Simulation summary

formula	space group	case	functional	remark	specific surface energy [J/m2]	expt.
orthorhombic TiWSi4(110) surface	F222	8.0 Å film	DFT (PBE)	doubtful: it includes the strain energy of another functional's geometry	2.38	-
monoclinic PdNiSi2(100) surface	P21	9.0 Å film	MACE-MPA-0 (machine-learned potential)	-	1.05	-
low quartz (silicon dioxide)	-	(0001) facet, 5.5 Å film	SevenNet-l3i5 (machine-learned potential)	-	2.20	SiO2 (quartz, P3121): mean surface energy 0.78 J/m² (powder)
GaAlAsSb	R3m	(11-20) surface, 4.2 Å film	PET-MAD-S 1.6 (machine-learned potential)	-	0.55	-
Pb2SnSSe2	P3m1	(11-20) surface, 4.3 Å film	PET-MAD-S 1.6 (machine-learned potential)	-	0.18	-
TiSiGe	C2/m	(100) surface, 20.6 Å film	DFT-LDA	doubtful: it includes the strain energy of another functional's geometry	1.71	-
Al2Ru	Fm-3m	(110) surface, 6.1 Å film	DFT-LDA	-	1.71	-
tetragonal bismuth oxysulphide(101) surface	I4/mmm	10.9 Å film	PBE+D3(BJ)	doubtful: it includes the strain energy of another functional's geometry	0.65	-